{"formula": "half-Heusler LuPtBi", "xc": "PBEsol", "volume [Å³ per atom]": 23.7}
{"formula": "Y-Fe compound YFe3", "sg": "R-3m, no. 166", "measured": "a = 5.133, c = 24.6 Å (PuNi3 type)", "xc": "r2SCANh", "lattice constant a [Å]": 5.244, "lattice constant c [Å]": 24.510}